First-principles data

When cubic SrMnO3 (Pm-3m, cubic) is calculated with LAK (remark: not the ground state), the net spin moment is 0.61 Bohr magnetons per atom.
We ran DFT (PBEsol) on monoclinic RuCoNi (Cm, monoclinic) (+1.2% biaxial strain in the (100) plane) and found that its net spin moment is 0.59 Bohr magnetons per atom.
When monoclinic CrPS4 (C2/m, monoclinic) (-0.75% biaxial strain in the (001) plane) is calculated with rev-vdW-DF2, the net spin moment is 0.50 Bohr magnetons per atom.
We ran DFT (PBEsol) on trigonal Au2CoAl (P3m1, trigonal) (at 2.5 GPa) and found that its net spin moment is 0.27 Bohr magnetons per atom.
We ran DFT-LDA on cubic Mn2SiO4 (Fd-3m, cubic) (remark: not the ground state) and found that its net spin moment is 1.36 Bohr magnetons per atom.
When Ba2V2O7 (Cmcm) is calculated with r2SCAN meta-GGA, the net spin moment is 0.00 Bohr magnetons per atom.
When orthorhombic NiCrO4 (Cmcm, orthorhombic) (+0.5% uniaxial strain along [100]) is calculated with r2SCAN meta-GGA, the net spin moment is 0.33 Bohr magnetons per atom.
When tetragonal CuMnP (P4/nmm, tetragonal) (+2.4% uniaxial strain along [100]) is calculated with WC, the net spin moment is 0.00 Bohr magnetons per atom.
We ran r2SCAN meta-GGA on rhombohedral Bi2RuFeO6 (R3, rhombohedral) and found that its net spin moment is 0.49 Bohr magnetons per atom.
When hexagonal PtNi (P-6m2, hexagonal) is calculated with DFT (PBEsol), the net spin moment is 0.53 Bohr magnetons per atom. In the lab, PtNi (disordered, Fm-3m) shows a saturation moment per atom of 0.25 μB (disordered, vibrating sample magnetometer).
When Fe2Pt2Ni3 (I4/mmm) is calculated with DFT (PBE), the net spin moment is 1.15 Bohr magnetons per atom.
We ran WC on NbMoV2S8 (Pmmm) (remark: doubtful) and found that its net spin moment is 0.03 Bohr magnetons per atom.
When cubic Sr2CoWS6 (Fm-3m, cubic) is calculated with DFT (PBE), the net spin moment is 0.13 Bohr magnetons per atom.
We ran WC on Li4Co3OF8 (Cm) (+2% biaxial strain in the (100) plane, other dimensions held) and found that its net spin moment is 0.56 Bohr magnetons per atom.
We ran DFT (PBEsol) on monoclinic TiV2NbS8 (Pm, monoclinic) and found that its net spin moment is 0.10 Bohr magnetons per atom.
When orthorhombic NiIr (Imma, orthorhombic) is calculated with DFT-LDA, the net spin moment is 0.00 Bohr magnetons per atom.
When hexagonal Mn2PI (P-6m2, hexagonal) is calculated with DFT (PBE) (remark: not the ground state), the net spin moment is 1.92 Bohr magnetons per atom.
We ran rev-vdW-DF2 on orthorhombic ZrMo3Fe3Ge6 (Cmm2, orthorhombic) (+3.6% shear strain between [010] and [100]) (remark: not the ground state) and found that its net spin moment is 0.53 Bohr magnetons per atom.
We ran HSE06 hybrid DFT on thortveitite-type Mn2P2O7 (C2/m) (+1% biaxial strain in the (100) plane) and found that its net spin moment is 0.91 Bohr magnetons per atom.
When tetragonal Nb3V3C4 (P4mm, tetragonal) (at 2.5 GPa) is calculated with AM05, the net spin moment is 0.12 Bohr magnetons per atom.
We ran HSEsol on SnReS3Se (P3m1) (at 0.5 GPa) and found that its net spin moment is 0.50 Bohr magnetons per atom.
We ran DFT (PBE) on orthorhombic MnFePt2 (Pmmm, orthorhombic) (+1.6% uniaxial strain along [010], other dimensions held) and found that its net spin moment is 0.00 Bohr magnetons per atom.
When hexagonal Ti3CrMo2N6 (P-6, hexagonal) (-0.75% biaxial strain in the (0001) plane) is calculated with RPBE, the net spin moment is 0.04 Bohr magnetons per atom.
We ran DFT (PBE) on hexagonal ScMn6Ge6 (P6/mmm, hexagonal) (+1% uniaxial strain along [1-100]) and found that its net spin moment is 0.90 Bohr magnetons per atom.
When La3Mn3Al2C2 (P-4m2) (at 12 GPa) is calculated with r2SCAN meta-GGA, the net spin moment is 0.88 Bohr magnetons per atom.
When monoclinic FeCoB2 (P21/m, monoclinic) is calculated with DFT (PBEsol), the net spin moment is 0.26 Bohr magnetons per atom.
We ran DFT (PBE) on orthorhombic K4FeBi2 (C2221, orthorhombic) and found that its net spin moment is 0.46 Bohr magnetons per atom.
When monoclinic SrNiAlO4 (C2, monoclinic) is calculated with r2SCAN meta-GGA, the net spin moment is 0.00 Bohr magnetons per atom.
When hexagonal CaTiCo10 (P6/mmm, hexagonal) (-1.5% biaxial strain in the (0001) plane) is calculated with DFT (PBEsol) (remark: doubtful), the net spin moment is 1.14 Bohr magnetons per atom.
When tetragonal V3Fe3Co2 (P-4m2, tetragonal) is calculated with DFT (PBEsol), the net spin moment is 1.03 Bohr magnetons per atom.
We ran DFT-LDA on tetragonal WCoAs (P4/nmm, tetragonal) and found that its net spin moment is 0.05 Bohr magnetons per atom.
When orthorhombic Sc2VRhSi3 (Pnma, orthorhombic) is calculated with DFT (PBE), the net spin moment is 0.00 Bohr magnetons per atom.